With HSE06+D3(BJ), we obtain for CS2 (P42/mnm) (at 1.5 GPa) a calculated bandgap of 3.25 eV.

Calculations on PtRhFe (I4mm) ([001], [100] shear strain component = +3.6%) with PBEsol+DMFT (remark: not the ground state) yield a calculated bandgap of 0.00 eV.

With DD-RSH-CAM, we obtain for SeO3 (P-421c) (at 6 GPa) a calculated bandgap of 6.04 eV.

Calculations on PtSn2VS8 (P-3m1) (ISPIN = 1) with rev-vdW-DF2 yield a calculated bandgap of 0.00 eV.

Calculations on Ag2GeS2Te (Imm2) ([001], [100] shear strain component = +3%) with HSE06 yield a calculated bandgap of 1.06 eV.

With TM, we obtain for Sn2Ag5 (P-1) a calculated bandgap of 0.00 eV.

With rSCAN, we obtain for Ca2GeP2 (Cmc21) a calculated bandgap of 0.40 eV.

Calculations on ordered Cd0.5Hg0.25Zn0.25S (Pm) (under biaxial strain of -3% in the (001) plane) with HSE06@PBE yield a calculated bandgap of 1.71 eV.

With HSE06, we obtain for IrMnZrGe (F-43m) a calculated bandgap of 1.51 eV.

With HSE12, we obtain for Pd7Al (I4/mmm) a calculated bandgap of 0.00 eV.

Calculations on Ta5Au (C2/m) with r²SCAN-L yield a calculated bandgap of 0.00 eV.

Calculations on Bi2O2Te (I4/mmm) (+1% [110] uniaxial strain, lateral dimensions fixed) with r²SCAN (remark: doubtful: the gap is so narrow that the bands may be crossed or inverted) yield a calculated bandgap of 0.12 eV.

With DD-RSH-CAM, we obtain for WSe2 (P-6m2) (-1.5% biaxial strain in the (0001) plane) a calculated bandgap of 1.66 eV. Experimentally, unstrained WSe2 (P63/mmc) has a band gap of 1.22 eV (indirect).

With HSE06, we obtain for Al2Ga4As3Sb3 (P3m1) (under biaxial strain of +1.5% in the (0001) plane) a calculated bandgap of 0.26 eV.

Calculations on TiMnCl6 (R-3) with PBEsol+SOC yield a calculated bandgap of 1.13 eV.

Calculations on ordered In0.6Ga0.4N (C2/m) (with the lattice vectors of In3Al2N5) with r²SCAN yield a calculated bandgap of 1.20 eV.